Calculated properties

crystal	space group	case	functional	remark	result
silicon carbide (SiC)	F-43m, No. 216	Al interstitial at the Si-core Lomer dislocation, Burgers vector 1/2⟨110⟩, line along ⟨110⟩, glide plane (001), core structure: 5/7 ring, one defect per 12.3 Å of line	HSE06 on r²SCAN geometries	the same calculation in r2SCAN missed its lab check in Si; the crystal between the cell's cores is strongly sheared	dislocation binding energy with the Fermi level at the middle of the band gap, positive if attractive, defect charge +3 in the bulk and +1 at the dislocation core 3.10 eV; Eb to the dislocation (q = +3, Eb > 0 attractive) 3.08 eV
gaseous MoCp2Cl	-	name: chlorobis(cyclopentadienyl)molybdenum	G0W0@ωB97X-D3(BJ)//ωB97X-D3(BJ)	not checked against measurements	ionization energy of occupied level 13, counted from the highest, degenerate levels grouped 14.0 eV; ionization energy of occupied level 14, counted from the highest, degenerate levels grouped 14.1 eV; ionization energy of occupied level 15, counted from the highest, degenerate levels grouped 14.3 eV; ionization energy of occupied level 16, counted from the highest, degenerate levels grouped 17.8 eV; ionization energy of occupied level 17, counted from the highest, degenerate levels grouped 18.2 eV; ionization energy of occupied level 18, counted from the highest, degenerate levels grouped 18.5 eV
fourth intermediate in the aqueous oxidation of the Cd-Te bond of Cd(OH)(H2O)2-TeH (a cluster model of CdTe) by H2O2	-	3 further explicit waters, etchant at 1 mol/L, multistep oxidation; at this point: with the bond whole and a new group other than water on the metal after the oxidant has split	B3LYP-D4/C-PCM	-	Cd–Te distance to the leaving group 2.907 Å
amorphous In-Ga-Zn oxide (In:Ga:Zn = 10:1:1)	-	In atom (neighbours O at 2.12, 2.13, 2.13 and 2.15 Å; H at 1.95 Å; nearest metal In at 3.33 Å; 1.95 Å from the defect) at an O vacancy holding one H (charge +1; as H on metal; the missing O was bonded to 4 In; nearest metals In at 2.1 Å, In at 2.1 Å, In at 2.5 Å, In at 2.9 Å and Zn at 3.7 Å)	r²SCAN ΔSCF	not checked against measurements; a learned potential made the glass; without the cell's charged background, about 0.2 eV higher per unit of positive charge	In 3d binding energy relative to the average for indium in the defect-free film 0.44 eV
gas-phase ligand exchange PtH(MeCp)(CH3)2 + AlH3 → PtH2(MeCp)(CH3) + AlH2(CH3)	-	-	ωB97M-V//ωB97X-D3(BJ)	not checked against measurements	298 K reaction enthalpy -67.2 kJ/mol; reaction free energy ΔG at 100 °C and 1 bar -75.0 kJ/mol; reaction free energy ΔG at 200 °C and 1 bar -77.1 kJ/mol; reaction free energy ΔG at 300 °C and 1 bar -79.1 kJ/mol; reaction free energy ΔG at 400 °C and 1 bar -81.2 kJ/mol
wurtzite-type ZnO with calcium substituted on 25% of the cation sites	-	(0001) epitaxial film, biaxial strain of +3%, alloy modelled by one Zn36Ca12O48 SQS, spatially uniform P reversal passing through hexagonal BN-like layers	HSE06 on r²SCAN+rVV10 geometries	not checked against measurements	energy barrier to polarisation reversal, ΔEb 91.6 meV per formula unit
a-InZnO (In:Zn = 1:1)	-	In atom (bonded to 6 O; 3.25 Å from the defect) at an O vacancy holding two H (charge 0; as two H on metals; the missing O was bonded to 3 In; nearest metals In at 1.9 Å, In at 2.3 Å, In at 2.4 Å, Zn at 3.2 Å and Zn at 3.3 Å)	r2SCAN	such values missed their lab check, which had only other elements; a learned potential made the glass; includes a lasting rearrangement of the glass	¹¹⁵In quadrupolar coupling constant C_Q 170 MHz; asymmetry parameter η of the electric field gradient tensor 0.77
amorphous Ta2O5 with 4.7×10¹⁴ OH/cm²	-	reaction O-H* + O-Zr(NMe2)3* → (O)2Zr(NMe2)2* + HNMe2 (later ligand exchange; following O-H* + Zr(NMe2)4 → O-Zr(NMe2)3* + HNMe2; the grafted Zr is bonded to two O and one OH of the surface), lateral cell area of 1.27 nm²	rev-vdW-DF2//r²SCAN+rVV10	r2SCAN+rVV10 missed its lab check on barriers; one patch of a glass that a learned potential made; the proton has already passed before the step; the saddle may be that of another motion; the starting fragment isn't quite the equation's	activation barrier relative to the start of the reaction pathway 0.52 eV; ΔE‡_rev (adsorbed products) 0.15 eV; ΔE‡_overall, largest rise from any state to a subsequent one, desorption step included 0.99 eV
(0001) surface of β-Si3N4 covered with NH2 (6.0 nm⁻²) and NH (6.0 nm⁻²)	-	reaction N-H* + N-Si(NH2)3* → (N)2Si(NH2)2* + NH3 (condensation; following N-H* + SiCl4 → N-SiCl3* + HCl and then N-SiCl3* + NH3 → N-SiCl2(NH2)* + HCl and then N-SiCl2(NH2)* + NH3 → N-SiCl(NH2)2* + HCl and then N-SiCl(NH2)2* + NH3 → N-Si(NH2)3* + HCl; the grafted Si is bonded to one NH of the surface), lateral cell size 1.50 nm²	HSE06-D3(BJ)//r²SCAN+rVV10 with a CCSD(T) cluster correction	not checked against measurements; a higher saddle may lie on the way; the by-product is still bonded	ΔE‡_rev (adsorbed products → TS) 0.48 eV
sapphire (alumina)	-	Hf–vacancy defect pair (Hf_Al–V_Al), charge +2, spin 2, about C1 symmetry, nucleus: O with 3 Al at 1.84 to 2.01 Å, 3.07 Å from the atom with the most spin	HSE06	the ground state is unsure	principal component of A(¹⁷O) with the smallest absolute value 15.9 MHz; intermediate-magnitude principal value of the ¹⁷O hyperfine tensor 16.1 MHz; ¹⁷O principal hyperfine coupling constant (largest in magnitude) -68.6 MHz; core-polarization contribution to the ¹⁷O isotropic hyperfine coupling constant 23.7 MHz
single interstitial Ti atom in a-SiO2	-	charge state 0, ground-state site in each structural model, averaged over models	r2SCAN	not checked against measurements; a learned potential made the glass	solution energy relative to bulk Ti 1.40 eV; solution energy with a gas-phase Ti atom as reference -3.24 eV
single Si adatom on the mixed Si–W-terminated C11b WSi2(110) surface	-	unreconstructed surface	r2SCAN	this method missed its lab check on pure metals' adatoms; this ideal face wouldn't be stable in equilibrium	hopping barrier along [-110] 0.68 eV; diffusion barrier Em perpendicular to [-110] 0.68 eV
amorphous SiO2 with free OH at a surface density of 1.4 groups/nm²	-	one impact of a neutral 25 eV Cl atom, perpendicular impact, aimed 0.34 Å laterally from an O atom 0.6 Å beneath the top and 1.46 Å from a Si atom 1.2 Å beneath the top, 0 K slab, at the instant of greatest force on the projectile	PBEsol on r²SCAN geometries	not checked against measurements; one trajectory, not a mean; a learned potential made the glass	system potential energy measured from that of the unperturbed target and the free projectile 7.70 eV
MgO	Fm-3m	Fe on Mg's site, net spin 4 μB at charge 0 and 3 μB at charge -1	HISS	this method missed its lab check	ε(0/1-) − Ev 6.68 eV; Ec − ε(0/1-) 1.13 eV
aluminum arsenide (AlAs)	-	Zn–vacancy defect pair (Zn_Al–V_Al), in the most stable geometry along its diffusion pathway	PBEsol	the pair may not be bound; a rival form or path lies close; not checked against measurements	relaxation volume in charge state -4 with the Fermi level at the valence band maximum -13.1 Å³; trace of the relaxation volume tensor for q = -4, EF at the CBM 1.8 Å³
gaseous ZrH	-	name: zirconium monohydride	r²SCAN-D4//ωB97X-D3(BJ)	a ground state's spin is unsure	adiabatic electron affinity Eea 0.61 eV
glassy In2O3	-	O atom (bonded to 4 In at 2.16 to 2.34 Å), quenched structure 7, no defects	LAK on r²SCAN geometries	such values missed their lab check; a learned potential made the glass	nuclear quadrupole coupling constant C_Q of ¹⁷O 3.30 MHz
gas-phase insertion reaction of SiF2 with WOF4 giving WO(SiF3)F3	-	-	CCSD(T)//ωB97X-D3(BJ)	the same calculation in ωB97M-V missed its lab check on activation energies; its basis overbinds saddles with such heavy atoms, so the barrier is probably too low	Δ‡H at 298 K (singlet PES, referenced to separated reactants) -6.8 kJ/mol
Al7BN8	Cm, No. 8	Nb-on-B substitution, ordered phase of the alloy	HSE06	-	ZPL position for electron capture by a center of charge +2 2.65 eV; reorganisation energy λ for electron capture by a centre of charge +2 0.84 eV; avg. phonon energy (e⁻ capture at q = +2) 95 meV; lower-bound Huang-Rhys factor for capture of an electron by the defect with charge +2 8.8; classical electron capture barrier ΔEb (initial charge +2) 0.98 eV; PL peak position for radiative electron capture by the +2 charge state 1.81 eV
hydroxylated HfO2 (monoclinic) (-111), 2.3 terminal + 2.3 bridging OH/nm^2	-	reaction O-H* + Mn(EtCp)2 → O-Mn(EtCp)* + EtCpH (first ligand exchange), lateral cell area of 1.31 nm²	RPBE//r²SCAN+rVV10	r2SCAN+rVV10 missed its lab check on barriers; a lower path may exist; crowded by its periodic images; the gas's spin state is unsure	ETS − E(separated reactants) 1.61 eV
InGaZnO4 with an amorphous structure	-	reaction Zn-O + HBr → Zn-Br + H-O of one molecule with one Zn-O bond, typical Zn–O bond 1.97 Å, attacked Zn with 4 O, leaving O bonded to 1 Zn, 1 Ga and 2 In, angles to the bond 104°, 106° and 112°	PBE0-D3(BJ) on r²SCAN+rVV10 geometries	a learned potential made the glass	calculated Eg(Γ) before the molecule arrives 3.34 eV
W(110), with half a layer of O in threefold hollows (2×1)	-	recoil ejection of W from the surface, kick along the outward normal to the W atom, which has 10 W-W and 2 W-O bonds to the surface and lies 1.14 Å below the highest atom, 1.13 nm² cell at 0 K, one trajectory after a recoil of 14.23 eV	r²SCAN molecular dynamics	-	instantaneous restoring force experienced by W at time 139.83 fs 2.17 eV/Å; instantaneous restoring force experienced by W at time 184.65 fs 1.00 eV/Å; instantaneous restoring force experienced by W at time 244.14 fs 0.32 eV/Å; instantaneous restoring force experienced by W at time 313.14 fs 0.12 eV/Å
O vacancy with added 2 H near the interface of HfO2/SiO2 on Si(001) (model 2)	-	d = 0.0 Å into Si, interface 1: upper Si(001)/SiO2	TASK	one site in one model; a metastable level in HSE06; the same calculation in HSE06 missed its lab check	+2/+1 CTL with respect to the VBM of Si 0.26 eV
breaking of the Si-Si bond in SiH2(NH2)-SiH3 by HF in water (silicon-rich nitride modelled as a cluster)	-	associative pathway, 3 additional explicit waters, etchant concentration 1 mol/L	ωB97M-V/SMD//B3LYP-D4	this method missed its lab check; the change with temperature is unreliable; probably overstates the barrier, as another protonated group would leave first	ΔG‡ at 80 °C (maximum rise in G from the reactants or any prior minimum) 86.2 kJ/mol; base-10 logarithm of the per-bond Eyring rate in s⁻¹ at 80 °C and an etchant concentration of 1 mol L⁻¹ 0.1
Si(110) with adsorbed H covering the rest of the surface	-	band of the Si-H stretch of SiH bonded to three Si (2 modes per cell) at the reacting site after the step PH3(g) → PH2* + H* (at two bonded surface atoms (bare Ge and bare Ge)), A_cell = 1.3 nm²	rev-vdW-DF2	the product may have lower forms	harmonic freq. (intensity-weighted avg.) 2092 cm^-1
reaction HCOOH* → HCO* + OH* on Ru(0001) precovered with 1.3 dmpd per nm²	-	1.59 nm² cell, dmpd: 2,4-dimethylpentadienyl	harmonic transition-state theory on rev-vdW-DF2	this method missed its lab check on clean surfaces' barriers; an adsorbed state may be short-lived	log10(k_rev/s⁻¹) at 300 °C, per site at unit coverages 5.5
initially bare SrO-terminated tetragonal SrTiO3(001) surface with 2 Br in place of each of 0.8 O per nm²	-	A = 1.21 nm² per surface cell	r²SCAN+rVV10	-	mean Bader charge of added Br bonded to 4 Sr -0.82 e; average Br–Sr bond length of added Br bonded to 4 Sr 3.213 Å
amorphous-state HfF4	-	ligand transfer F* + In(CH3)3 → CH3* + InF(CH3)2, which hands CH3 to a top Hf atom (originally bonded to 6 F), A = 1.39 nm² per surface cell	RPBE//r²SCAN+rVV10	r2SCAN+rVV10 missed its lab check on barriers; no saddle was found; one site of one small amorphous model; the barrier from the intact adsorbed state is unknown	max_(i<j) (Ej − Ei) along the reaction path, including desorption 1.11 eV
N2H4 decomposition (N2H4* → 2 NH2*) on Ir(111) predosed with 1.2 EtCp per nm²	-	lateral cell area: 1.61 nm²	r²SCAN+rVV10//rev-vdW-DF2	the same calculation in rev-vdW-DF2 missed its lab check on clean surfaces' barriers; the clean surface's cell may differ in width	change in transition-state energy from the clean surface, with both energies relative to the gas 0.48 eV
layer of C adatoms on the Al-terminated (10-11) surface of Ni2Al3	-	lateral cell area: 1.21 nm²	RPBE//rev-vdW-DF2	not checked against measurements	adsorbate formation energy averaged over the layer, 0.8 nm⁻², with chemical potentials set by CH4(g) and H2(g) 1.38 eV; adsorbate formation energy averaged over the layer, 4.1 nm⁻², with chemical potentials set by CH4(g) and H2(g) 1.81 eV
adsorbate-free Cu (111) facet	-	surface Cu atom (bonded to 9 Cu, and to Si of the adsorbate; level with the adsorbate-free surface's top heavy atom; one of 2 alike) beside the adsorbed product of the step SiH3(NiPr2) → SiH3* + NiPr2*, adsorbed at a surface density of 1.14 × 10¹⁴ per cm²	r²SCAN on r²SCAN+rVV10 geometries	the product may have lower forms	Cu Bader charge (ground state) -0.04 e; final-state partial charge on Cu from Bader analysis, including the charge of the core hole 0.46 e
Cu(CH3N(CH3)CH2C(CH3)O) adsorbed on Al/Cu-terminated θ-CuAl2(101)	-	-	rev-vdW-DF2	-	intramolecular C–O bond length of the adsorbed species 1.46 Å; intramolecular Cu–N bond length of the adsorbed species 2.09 Å; largest C-N bond length inside the adsorbate 1.50 Å